Computed values

palladium replacing one host atom in the outermost plane of the ruthenium (10-10) surface by RPBE on rescaled rev-vdW-DF2 geometries (remark: the same calculation in rev-vdW-DF2 missed its lab check on pure metals) → substitution energy (Pd taken from solid Pd, Ru returned to solid Ru) -0.41 eV, segregation energy (from the like site 4.6 Å deep, negative if this site is favored) -0.89 eV
zirconium replacing one host atom in the outermost plane of the rhodium (110) surface by r2SCAN+rVV10 on rescaled rev-vdW-DF2 geometries (remark: the same calculation in rev-vdW-DF2 missed its lab check on pure metals) → substitution energy (Zr taken from solid Zr, Rh returned to solid Rh) -2.99 eV, segregation energy (from the like site 5.2 Å deep, negative if this site is favored) -0.66 eV
Ir in place of one Cu atom in the top plane of the Cu(110) surface by RPBE on rescaled rev-vdW-DF2 geometries (remark: the same calculation in rev-vdW-DF2 missed its lab check on pure metals) → substitution energy (Ir taken from solid Ir, Cu returned to solid Cu) 1.14 eV, segregation energy (from the like site 3.7 Å deep, negative if this site is favored) 0.94 eV
Mo in place of one Si atom in the top plane of the Mo/Si-terminated tetragonal MoSi2(110) surface by r2SCAN+rVV10 on rescaled rev-vdW-DF2 geometries (remark: the same calculation in rev-vdW-DF2 missed its lab check on pure metals) → substitution energy (Mo taken from solid Mo, Si returned to solid Si) 0.75 eV, segregation energy (from the like site 4.5 Å deep, negative if this site is favored) -2.56 eV
substitutional hafnium on an tantalum site in a-Ta39Al14N47, unweighted average over sites by PBEsol on r2SCAN geometries (remark: not checked against measurements; a learned potential made the glass) → substitution energy (against bulk Hf and bulk Ta) -0.88 eV
niobium replacing one host atom in the outermost plane of the aluminum (111) surface by BEEF-vdW on rescaled rev-vdW-DF2 geometries (remark: the same calculation in rev-vdW-DF2 missed its lab check on pure metals) → substitution energy (Nb taken from solid Nb, Al returned to solid Al) -0.44 eV, segregation energy (from the like site 4.7 Å deep, negative if this site is favored) 0.75 eV
substitutional gold on an titanium site in a-Ti38B25N37, unweighted average over sites by r2SCAN (remark: not checked against measurements; a learned potential made the glass) → substitution energy (against bulk Au and bulk Ti) 4.06 eV
substitutional phosphorus on an tantalum site in a-Ir45Ta55, unweighted average over sites by PBEsol on r2SCAN geometries (remark: not checked against measurements; a learned potential made the glass; only 2 sites gave a value) → substitution energy (against bulk P and bulk Ta) -0.73 eV
TiSi(210) slab with one Mg atom substituted at the Ti site 3.1 Å below its Si/Ti-terminated surface, lattice constants b < c < a by r2SCAN+rVV10 on rescaled rev-vdW-DF2 geometries (remark: the same calculation in rev-vdW-DF2 missed its lab check on pure metals) → substitution energy (Mg taken from solid Mg, Ti returned to solid Ti) 2.26 eV, segregation energy (from the like site 5.1 Å deep, negative if this site is favored) -0.20 eV
Zr in place of one Si atom 3.2 Å below the Si-terminated Mo3Si(110) surface by RPBE on rescaled rev-vdW-DF2 geometries (remark: the same calculation in rev-vdW-DF2 missed its lab check on pure metals) → substitution energy (Zr taken from solid Zr, Si returned to solid Si) 2.22 eV
Sc substituting for one Mo atom 2.3 Å beneath the stepped Mo(321) surface by r2SCAN+rVV10 on rescaled rev-vdW-DF2 geometries (remark: the same calculation in rev-vdW-DF2 missed its lab check on pure metals) → substitution energy (Sc taken from solid Sc, Mo returned to solid Mo) -0.07 eV, segregation energy (from the like site 4.0 Å deep, negative if this site is favored) 0.00 eV
Sc substituting for one Ti atom at a depth of 2.2 Å in Ti(0001) by r2SCAN+rVV10 on rescaled rev-vdW-DF2 geometries (remark: the same calculation in rev-vdW-DF2 missed its lab check on pure metals; magnetic, but relaxed without spin) → substitution energy (Sc taken from solid Sc, Ti returned to solid Ti) 0.38 eV, segregation energy (from the like site 4.5 Å deep, negative if this site is favored) 0.13 eV
Ag substituting for one Si atom at a depth of 2.8 Å in Si/Ti-terminated C54-TiSi2(131), indexed with a < b < c by RPBE on rescaled rev-vdW-DF2 geometries (remark: the same calculation in rev-vdW-DF2 missed its lab check on pure metals) → substitution energy (Ag taken from solid Ag, Si returned to solid Si) 2.09 eV, segregation energy (from the like site 4.6 Å deep, negative if this site is favored) -0.19 eV
Ti5Si3(0001) slab with one Rh atom substituted at the Ti site 1.1 Å below its Si/Ti-terminated surface by BEEF-vdW on rescaled rev-vdW-DF2 geometries (remark: the same calculation in rev-vdW-DF2 missed its lab check on pure metals) → substitution energy (Rh taken from solid Rh, Ti returned to solid Ti) -0.28 eV, segregation energy (from the like site 3.8 Å deep, negative if this site is favored) -0.08 eV
substitutional gallium on an ruthenium site in a-Ru46W28N26, unweighted average over sites by r2SCAN (remark: not checked against measurements; a learned potential made the glass; only 2 sites gave a value) → substitution energy (against bulk Ga and bulk Ru) -0.40 eV
substitutional zinc on an ruthenium site in a-Ru37Ta37N26, unweighted average over sites by RPBE on r2SCAN geometries (remark: not checked against measurements; a learned potential made the glass; only 2 sites gave a value) → substitution energy (against bulk Zn and bulk Ru) 0.32 eV